Calculated properties

Within GGA-PBEsol, TiPtZn (space group P-3m1) is found to have a compression modulus of 168 GPa.

SrMgLa2 (space group Fm-3m) was studied in MACE-MPA-0 (machine-learned potential), where its compression modulus equals 21 GPa.